4H-SiC, C-site P paired with Si-site Sc, 4H polytype, charge 0, C3v symmetry, atom: the defect's P, with 3 Si and 1 Sc as neighbours by RPBE at r2SCAN's lattice -> Einstein wavenumber ν̃_E in the stiffest direction with the remaining atoms held fixed 452 cm^-1
c-BN, N-site C paired with a B vacancy defect, charge 0, C3v symmetry, atom: the defect's C, with 3 B as neighbours by HSE06 at r2SCAN's lattice -> Einstein wavenumber ν̃_E in the stiffest direction with the remaining atoms held fixed 980 cm^-1
theta-Al2O3 [C2/m], N on O's site next to Si on Al's site, charge +1, at a 3-fold site of O, C1 symmetry, atom: the defect's N, with 1 Si and 2 Al as neighbours by RPBE at r2SCAN's lattice -> Einstein wavenumber ν̃_E in the stiffest direction with the remaining atoms held fixed 805 cm^-1